First-principles data

Formula, Space group, Case, Theory, Remark, Result
TiTa3C4, Pm-3m, "(210) surface, ending in TiTaC2 over Ta2C2", r²SCAN, -, work function Φ 3.71 eV
K₂Fe(SO₄)₂·6H₂O(0 0 1), "P2₁/c, no. 14", "outermost layer H (out of OH₂), subsurface H, OH (out of OH₂), 2 O, H, K, SO₂H, O, H, FeO₂, H, O, SO₂H, K, H, 2 O, OH₂, H, H, OH₂ and 2 O", r2SCAN+U, -, vertical relaxation of surface hydrogen (negative towards the centre of the slab) -0.70 Å
orthorhombic BaGeO₃, -, Ba-site Tm (Tm_Ba), r2SCAN with HSE06 band edges, 4f levels left out, charge-state transition level (+/-) referenced to the VBM 4.07 eV; charge-state transition level (+/-) under the CBM 1.42 eV
HgIn₄P₄S, "R3m, no. 160", Hg monovacancy (V_Hg), HSE, -, charge-state transition level (2+/-) referenced to the VBM 0.42 eV; charge-state transition level (2+/-) under the CBM 0.75 eV; charge-state transition level (-/2-) referenced to the VBM 0.65 eV; charge-state transition level (-/2-) under the CBM 0.51 eV
Gd₂Si₀.₇₅Ge₀.₂₅O₅, "P2₁/c, no. 14", substitutionally disordered alloy, r²SCAN, -, average silicon–oxygen nearest-neighbour (NN) separation 1.63 Å; average germanium–oxygen nearest-neighbour (NN) separation 1.75 Å
WP2, Cmc21, "(010) surface, ending in P over W", r²SCAN, -, γ_surf 1.54 J m⁻²
Al₄C₂SSe, "I4̄, no. 82", S monovacancy (V_S), r2SCAN with HSE06 band edges, further charges may be stable, 0–0 transition energy for hole capture starting from charge state +1 1.47 eV; Franck–Condon shift for hole capture at charge +1 0.56 eV; mean energy of the phonons coupled to hole capture by a centre of charge +1 41 meV; lower bound on the Huang–Rhys factor S for hole capture in charge state +1 13.6; crossing-point barrier for nonradiative multiphonon hole capture by the center in charge state +1 0.38 eV; emission peak energy for radiative hole capture in charge state +1 0.91 eV
AgZn2InTe4, I-42m, N on Te's site, HSE, -, charge-state transition level (0/-) referenced to the VBM 0.05 eV; charge-state transition level (0/-) under the CBM 1.48 eV
L10 PdZn(0 0 1), "P4/mmm, no. 123", "outermost layer Pd, subsurface Zn", r²SCAN, -, work function Φ 4.79 eV
ordered Hg₀.₅Cd₀.₅Te(112̄0), "R3m, no. 160", "outermost layer HgCdTe₂, subsurface HgCdTe₂", r2SCAN+rVV10, -, vertical relaxation of surface cadmium (negative towards the centre of the slab) -0.62 Å; vertical relaxation of surface tellurium (negative towards the centre of the slab) 0.24 Å; vertical relaxation of surface mercury (negative towards the centre of the slab) -0.63 Å
Au₄La₃Zn₄(0 0 1), "Immm, no. 71", "outermost layer Au, subsurface 2 Zn", r²SCAN, -, work function Φ 3.83 eV
murdochite-type Mg₆MnO₈(1 0 0), -, "outermost layer O, subsurface Mg₄O₂, from the bulk band edges", r2SCAN+U, -, ionisation energy 5.92 eV
CdAs2, I4122, "(110) surface, ending in half a plane of Cd over 2 As, from the bulk band edges", HSE, -, CBM depth below vacuum 3.49 eV
AgKO, "I4/mmm, no. 139", "Ag-site Cd (Cd_Ag), under the most favorable growth conditions for the defect", r2SCAN with HSE06 band edges, -, defect formation energy with E_F halfway between the VBM and CBM 1.09 eV
AgMoO₆P, "P2₁/c, no. 14", "O-site Cl (Cl_O), at (0.04, 0.16, 0.76) on a 4e lattice site", HSE, -, charge-state transition level (+/0) referenced to the VBM 1.59 eV; charge-state transition level (+/0) under the CBM 1.77 eV
TlF, Pbcm, "(001) surface, ending in TlF over TlF, from the bulk band edges", r2SCAN+rVV10, -, CBM depth below vacuum 2.90 eV